* titanium vanadium lead sulfide TiVPb2S8 [P-3m1, trigonal]: PET-OMat-S (machine-learned potential) (remark: doubtful: it includes the strain energy of another functional's geometry) heat of formation -0.41 eV per atom
* lanthanum ruthenium germanide La3Ru2Ge3 [C2/m, monoclinic]: GGA-PBEsol heat of formation -0.62 eV per atom
* B7P3As2Sb2 [R3m, rhombohedral]: r2SCAN meta-GGA heat of formation -0.03 eV per atom
* zirconium molybdenum silicide ZrMoSi [I4/mmm, tetragonal]: r2SCAN meta-GGA heat of formation -0.68 eV per atom